r2SCAN+rVV10 run on Rb2LiVTe4 in Fddd finished: volume = 36.0 Å³ per atom
DFT-r2SCAN run on As4CoMn3 in P2/m, no. 10 finished: volume = 16.5 Å³ per atom
r2SCAN+rVV10 run on C12H10Br3N3O2 in P-1, no. 2 finished: volume = 11.4 Å³ per atom
DFT-r2SCAN run on CoHfNiPt in Pmmm, no. 47 finished: volume = 13.8 Å³ per atom
DFT-r2SCAN run on Ce2HN5W2 in Amm2, no. 38 finished: volume = 12.1 Å³ per atom
DFT-r2SCAN run on CoCrIrMo in Pmmm, no. 47 finished: volume = 13.2 Å³ per atom
r2SCAN+rVV10 run on C7H5CuN6S in P21/c, no. 14 finished: volume = 10.9 Å³ per atom
DFT-r2SCAN run on Ag3BiSb2S6 in P-1 finished: volume = 23.3 Å³ per atom
DFT-r2SCAN run on As2NiV in Pnma, no. 62 finished: volume = 14.1 Å³ per atom
DFT-r2SCAN run on CuMoNi14 in P4/mmm, no. 123 finished: volume = 10.8 Å³ per atom
r2SCAN+rVV10 run on Bi6La3Mg2 in C2/m, no. 12 finished: volume = 31.8 Å³ per atom
DFT-r2SCAN run on Ac4F13K in I-4, no. 82 finished: volume = 15.6 Å³ per atom
DFT-r2SCAN run on Al2MgPt9 in P4/mmm, no. 123 finished: volume = 14.9 Å³ per atom
DFT-r2SCAN run on Al3B8Ga3O24Y2 in P1, no. 1 finished: volume = 9.3 Å³ per atom
DFT-r2SCAN run on Ca4Mg2Sr in Cmmm, no. 65 finished: volume = 39.2 Å³ per atom
DFT-r2SCAN run on In4SrY3 in P4/mmm, no. 123 finished: volume = 27.9 Å³ per atom
r2SCAN+rVV10 run on AuBaBi2Pd in P21/m, no. 11 finished: volume = 27.0 Å³ per atom
r2SCAN+rVV10 run on C14H18BrNOS in P21, no. 4 finished: volume = 9.9 Å³ per atom
r2SCAN+rVV10 run on Ba5PI5 in C2/m finished: volume = 43.5 Å³ per atom
r2SCAN+rVV10 run on C15H14O5S in P-1 finished: volume = 9.6 Å³ per atom
DFT-r2SCAN run on Ca4N5Re in I4, no. 79 finished: volume = 13.8 Å³ per atom
DFT-r2SCAN run on AuPdRhSn in Pmmm, no. 47 finished: volume = 16.4 Å³ per atom
r2SCAN+rVV10 run on RbPtH2Cl8 in P-1 finished: volume = 23.7 Å³ per atom
r2SCAN+rVV10 run on Te2Y3 in R-3m, no. 166 finished: volume = 30.7 Å³ per atom